InPaV2O8 [I-4] by DFT-r2SCAN => sizes of spin moments (with spin-orbit coupling, V) 0.71 μB, net spin moment (with spin-orbit coupling) 1.99 μB per formula unit
CuBeAsO4 [I-4] by DFT-r2SCAN => field gradient Vzz (Cu) 6.30 ×10²¹ V/m², field gradient's asymmetry (Cu) 0.00, quadrupole coupling size (Cu) 33.5 MHz, highest NQR line (Cu) 16.7 MHz, field gradient Vzz (Be) -0.05 ×10²¹ V/m², field gradient's asymmetry (Be) 0.00
La4Ru2Pd [Fdd2] by DFT-r2SCAN => plasma frequency 1.46 eV, rms Fermi velocity 1.93 ×10⁵ m/s, resistivity times mean free path 47.9 ×10⁻¹⁶ Ω m², lowest plasma frequency 1.45 eV, highest plasma frequency 1.46 eV, resistivity times mean free path along best axis 46.7 ×10⁻¹⁶ Ω m²
Mn2FeAl3 [P4/mmm] by DFT-r2SCAN => log moment slope with log volume 1.10, hydrostatic bulk modulus 118 GPa
SrAu2InGa [I-4m2] by DFT-r2SCAN => field gradient Vzz (Sr) 4.75 ×10²¹ V/m², field gradient's asymmetry (Sr) 0.00, quadrupole coupling size (Sr) 35.0 MHz, highest NQR line (Sr) 5.84 MHz, field gradient Vzz (In) -5.58 ×10²¹ V/m², field gradient's asymmetry (In) 0.00
TmNi4As2 [P42/mnm] by DFT-r2SCAN => bulk modulus 165 GPa
Na2Zn(OH)4 [P21/c] by DFT-r2SCAN => mean Bader charge (Na) 0.88 e, mean Bader charge (Zn) 1.27 e, mean Bader charge (O) -1.32 e, mean Bader charge (H) 0.56 e
CeTm3S6 [P21/m] by DFT-r2SCAN => mean Bader basin volume (Ce) 19.7 Å³, mean Bader basin volume (Tm) 14.4 Å³, mean Bader basin volume (S) 27.8 Å³
TiPtGa [P63/mmc] by DFT-r2SCAN => plasma frequency 3.51 eV, rms Fermi velocity 4.10 ×10⁵ m/s, resistivity times mean free path 17.9 ×10⁻¹⁶ Ω m², lowest plasma frequency 3.31 eV, highest plasma frequency 3.60 eV, resistivity times mean free path along best axis 17.8 ×10⁻¹⁶ Ω m²
TlCa2BiCl8 [P2/m] by r²SCAN+rVV10 => calculated least direct gap 2.97 eV, calculated band gap with spin-orbit coupling 2.05 eV
Pr3Ru2Ge2 [Pbcm] by DFT-r2SCAN => volume 22.6 Å³ per atom
La2Ir4AuAs3 [P-4m2] by DFT-r2SCAN => reflectance (450 nm) 50 %, reflectance (550 nm) 48 %, reflectance (633 nm) 47 %, reflectance (650 nm) 47 %
Li2AlRhO4 [C2/m] by r²SCAN shifted to the HSE06 gap => refractive index at long wavelengths 2.04, electronic permittivity 4.15, refractive index at 589 nm 2.09, birefringence at long wavelengths 0.193, birefringence at 589 nm 0.218, Abbe number 27
PdPt3Ga [Cmcm] by DFT-r2SCAN => nearest neighbours (Pt–Ga) 2.65 Å, nearest neighbours (Pd–Pt) 2.72 Å
Sr2Pd4AuGe3 [P-4m2] by DFT-r2SCAN => nearest neighbours (Pd–Ge) 2.45 Å, nearest neighbours (Pd–Au) 2.67 Å, nearest neighbours (Sr–Pd) 3.29 Å
Y3ONTe2 [Pnma] by DFT-r2SCAN => electron effective mass 0.81 electron masses